crystal & symmetry & theory & result \\
\hline
CsBi2Cl8 & Cmmm & r²SCAN+rVV10 & nearest-neighbour Cl–Cl distance 2.62 Å; shortest Bi–Cl bond length 2.72 Å; shortest Cs–Cl bond length 3.54 Å \\
Pd5Ag2Au5 & No. 12 & r2SCAN & shortest Pd–Ag bond length 2.82 Å; shortest Pd–Au bond length 2.82 Å \\
U2Pt2Sn & No. 136 & r2SCAN & nearest-neighbour Pt–Pt distance 2.84 Å; shortest U–Pt bond length 2.85 Å; shortest Pt–Sn bond length 3.07 Å \\
KNaTl2O2 & No. 8 & r2SCAN & shortest Na–O bond length 2.35 Å; shortest Tl–O bond length 2.35 Å; shortest K–O bond length 2.64 Å \\